Simulation summary

Task: estimate the r2SCAN result for KSbIF$_3$ (space group P-1, #2).
Answer: nearest-neighbour bond length d(Sb–F) 1.98 Å, nearest-neighbour bond length d(K–F) 2.70 Å and nearest-neighbour bond length d(Sb–I) 3.24 Å

Q: What does r2SCAN give for SrVOF5 (space group Pbcm)?
A: The nearest-neighbour bond length d(V–O) is 1.57 Å, the nearest-neighbour bond length d(V–F) is 1.84 Å and the nearest-neighbour bond length d(Sr–F) is 2.42 Å.

Task: estimate the r2SCAN result for Ba2Pd3InSn4 (space group P-4m2).
Answer: nearest-neighbour bond length d(Pd–Sn) 2.71 Å, nearest-neighbour bond length d(In–Sn) 2.87 Å and nearest-neighbour bond length d(Ba–Sn) 3.58 Å

Task: estimate the r2SCAN result for Hf$_2$Ni$_9$Sn (space group P4/mmm, #123).
Answer: nearest-neighbour bond length d(Hf–Ni) 2.60 Å, shortest Ni–Ni bond length 2.60 Å and nearest-neighbour bond length d(Ni–Sn) 2.61 Å